crystal  symmetry  case  functional  remark  result
cesium calcium selenide (Cs2CaSe2)  Ibam, #72  -  DFT-PBEsol  -  lowest zone-centre optic mode frequency (negative when imaginary) 28.78 cm-1
Sc3In7  P-1  Hf substituting for Sc (next to 10 In and 2 Sc), 1 in 9  TM  doubtful: it includes the strain energy of another functional's geometry  energy of substitution 0.6 eV
W-Fe-Pd compound WFePd6  P4/mmm, #123  Ni_Fe, 1 of 4 replaced  r²SCAN+rVV10  -  energy of substitution 0.1 eV
(100) BrCl3Cs2Sn surface  I4mm, #107  13.7 Å slab  DFT-r2SCAN  -  IP 4.5 eV
Ti-Fe-Rh compound Ti3FeRh2  P4/mmm, #123  (101) face, 11.2 Å slab  HISS  -  calculated band-gap energy 0.0 eV
Cd2S3Se2Zn3  Cm, #8  neutral V_S (next to 4 Zn), 30-atom cell, μ_i = μ_i(pure element)  GAM  doubtful: it includes the strain energy of another functional's geometry  E_form 3.1 eV
lanthanum silver oxide (LaAgO)  P4/nmm, #129  (100) face, 6.0 Å slab  DFT (LDA)  -  calculated minimum direct band gap 0.290 eV
potassium silver gold telluride (K2AgAuTe2)  P-6m2, #187  (11-20) face, 9.4 Å slab  r²SCAN+D4+SOC  doubtful: it includes the strain energy of another functional's geometry  surface energy per unit area 0.4 J/m²